When a free-standing (110) film of 8 cation layers cut from polar orthorhombic (Pca21) HfO2 (polar axis c, with 1 × (O replaced by 2 Cl) on each face per 36 Å² cell) is calculated with r²SCAN+rVV10 (remark: not checked against measurements), the mean bond length of Cl bound to 1 cation (at the surface) is 2.36 Å, the mean Bader charge of Cl bound to 1 cation (at the surface) is -0.64 e, the mean bond length of Cl bound to 2 cations (at the surface) is 2.68 Å, the mean Bader charge of Cl bound to 2 cations (at the surface) is -0.69 e, the mean bond length of O bound to 3 cations (at the surface) is 2.08 Å and the mean Bader charge of O bound to 3 cations (at the surface) is -1.29 e.
We ran r²SCAN+rVV10 on a free-standing (100) film of 6 cation layers cut from antipolar orthorhombic (Pbca) ZrO2 (indexed on a 10.1 × 5.3 × 5.1 Å cell, with 2 HCl taken up on each face per 27 Å² cell) (remark: not checked against measurements) and found that its mean bond length of Cl bound to 1 cation (at the surface) is 2.41 Å, its mean Bader charge of Cl bound to 1 cation (at the surface) is -0.63 e, its mean bond length of O bound to 4 cations (at the surface) is 2.18 Å, its mean Bader charge of O bound to 4 cations (at the surface) is -1.34 e, its mean bond length of OH bound to 2 cations (at the surface) is 2.17 Å and its mean Bader charge of OH bound to 2 cations (at the surface) is -0.68 e.
We ran r²SCAN+rVV10 on an m-Hf<sub>0.5</sub>Zr<sub>0.5</sub>O<sub>2</sub> (100) slab in vacuum (P21/c, 6 cation layers) (hafnium and zirconium occupying alternate planes, 1 HCl added to each face of the 27 Å² cell) (remark: not checked against measurements; sensitive to the arrangement of H) and found that its mean bond length of Cl bound to 1 cation (at the face with the higher vacuum level) is 2.46 Å, its mean Bader charge of Cl bound to 1 cation (at the face with the higher vacuum level) is -0.66 e, its mean bond length of O bound to 2 cations (at the face with the higher vacuum level) is 1.95 Å, its mean Bader charge of O bound to 2 cations (at the face with the higher vacuum level) is -1.18 e, its mean bond length of O bound to 4 cations (at the face with the higher vacuum level) is 2.22 Å and its mean Bader charge of O bound to 4 cations (at the face with the higher vacuum level) is -1.37 e.